Q: What does DFT (r2SCAN) give for hexagonal Sc₆ReTe₂ (No. 189)?
A: The net spin moment is 0.00 μ_B/atom.

Task: estimate the r2SCAN with independent particles and HSE06's gap result for monoclinic MgMo₂O₇ (No. 14).
Answer: absorption coefficient at 589 nm 0.00 per μm

Q: What does r2SCAN+rVV10 give for monoclinic Hg₃Cl₂ (No. 12)?
A: The formation energy from the elements is -0.57 eV atom⁻¹.

Task: estimate the hybrid DFT (HSE06) result for rhombohedral GaGe₂P (No. 160).
Answer: ε_inf 11.96, lowest Γ-point optical vibrational wavenumber 73 1/cm and frequency of the highest optical mode at the Γ point (LO–TO splitting included) 391 1/cm

Q: What does DFT (r2SCAN) give for orthorhombic Hg₃SnF₆ (No. 61) (spin polarisation off)?
A: The formation energy from the elements is -1.90 eV atom⁻¹.

Q: What does r2SCAN+rVV10 give for tetragonal RbCrF₃ perovskite (No. 140)?
A: The calculated density is 4.33 g/cm^3 and the energy of cohesion is 4.37 eV atom⁻¹.

Q: What does DFT (r2SCAN) give for hexagonal ThPdIn (No. 189)?
A: The net spin moment is 0.00 μ_B/atom.

Measurements on MoN (hexagonal) find a density of 9.18 g/cm³ (theoretical density).
Task: estimate the DFT (r2SCAN) result for δ1-MoN.
Answer: calculated density 9.02 g/cm^3, formation energy ΔEcp relative to the most competing phases 91 meV/atom and N(EF) 0.53 per eV per atom

Q: What does DFT (r2SCAN) give for monoclinic Pb₂SiO₄ (No. 8)?
A: The net spin moment is 0.00 μ_B/atom.

Q: What does r2SCAN+rVV10 give for rhombohedral NaSbF₆ (No. 148)?
A: The lowest Γ-point optical vibrational wavenumber is 100 1/cm and the frequency of the highest optical mode at the Γ point (LO–TO splitting included) is 700 1/cm.

Task: estimate the an independent-particle absorption spectrum (r2SCAN, shifted to HSE06's gap) result for orthorhombic Cs₂O₂ (No. 71).
Answer: birefringence value (Δn) at λ = 589 nm 0.077, refractive index at 589 nm 1.76 and theoretical offset of the absorption edge above Eg 0.48 eV

Q: What does DFT (r2SCAN) give for rhombohedral Li₂Si (No. 166)?
A: The formation energy ΔEcp relative to the most competing phases is 34 meV/atom.

Q: What does r2SCAN+rVV10, averaged at 300 K give for tetragonal NaMn₂AuP₂ (No. 107)?
A: The avg. mh* is 0.38 mₑ.

Q: What does r2SCAN+rVV10 give for monoclinic K₃Cu₄S₄ (No. 10)?
A: The minimum plasma energy over polarizations is 0.09 eV, the solar-weighted absorptance of a planar surface is 76 %, the −ε1/ε2 at 633 nm is 0.00 and the 633 nm reflectivity is 14 %.

Task: estimate the hybrid DFT (HSE06) result for orthorhombic ordered BiSI₀.₅Br₀.₅ (No. 25).
Answer: theoretical VBM–CBM gap 1.88 eV

Q: What does r2SCAN+rVV10 give for NaSnBr3 (R3c)?
A: The cell volume per atom is 32.4 Å^3/atom.

Task: estimate the DFT (r2SCAN) result for hexagonal Li₃Y₃PbBi₂ (No. 187).
Answer: calculated density 6.99 g/cm^3, formation energy ΔEcp relative to the most competing phases 30 meV/atom, energy of cohesion 3.45 eV atom⁻¹ and N(EF) 0.33 per eV per atom

Q: What does r2SCAN, for the best-conducting or the mean polarisation give for trigonal NbSiS₄ (No. 164)?
A: The photon energy at which the interband ε2 reaches 1 for the best-conducting or the mean polarization is 0.54 eV.

Task: estimate the PBEsol against the same mixture result for monoclinic Li₃Cu₂SbO₆ (No. 12) (compare: mixture).
Answer: formation energy with respect to competing phases (PBEsol) 57 meV/atom

Q: What does DFT (r2SCAN) give for tetragonal Cs₂(N₃)Cl (No. 139)?
A: The calculated density is 3.44 g/cm^3, the formation energy ΔEcp relative to the most competing phases is 24 meV/atom and the energy of cohesion is 3.69 eV atom⁻¹.

Q: What does DFT (r2SCAN) give for orthorhombic NaMgSeCl (No. 26)?
A: The formation energy from the elements is -1.71 eV atom⁻¹.

Q: What does the Bethe-Salpeter equation (on r2SCAN's bands) give for monoclinic GaNbO₄ (No. 12) (gap: G0W0)?
A: The lowest singlet exciton binding energy from the Bethe–Salpeter equation is 1.170 eV, the splitting between the lowest singlet and the lowest bright exciton is 364 meV, the offset above S1 of the lowest singlet exciton that is not optically dark is 41 meV, the total oscillator strength density of the lowest-lying bright exciton is 1.09 per nm³, the first bright exciton's oscillator strength in its most strongly absorbed polarisation is 3.3 per nm³ and the ΔEST is 259.1 meV.

Task: estimate the hybrid DFT (HSE06) result for TaOI3 (C2/m).
Answer: theoretical smallest direct gap 1.81 eV

In experiments on TaH (phase not stated), the density is 15.1 g/cm³ (298 K).
Task: estimate the DFT (r2SCAN) result for hexagonal TaH (No. 186).
Answer: calculated density 14.19 g/cm^3, energy of cohesion 5.19 eV atom⁻¹ and N(EF) 0.233 per eV per atom